DFT results

Formula & System & Theory & Remark & Segregation energy from the film's middle (negative if favorable) [eV per Zn] \\
\hline
a free-standing (101) film of 6 cation layers cut from tetragonal (P42/nmc) Hf0.5Zr0.5O2 & indexed on a 3.6 × 3.6 × 5.2 Å cell, Hf and Zr in alternate planes, bare, doped with 1 Zn for Hf and 1 O vacancy per 45 Å² cell, dopants in the outermost cation layer & one-shot HSE06 on r²SCAN+rVV10 orbitals and geometries & the same calculation in r2SCAN+rVV10 missed its lab check; the doped film is only metastable; the doped film is only metastable with the dopants in the middle; includes a rearrangement of a face with the dopants in the middle & -1.065 \\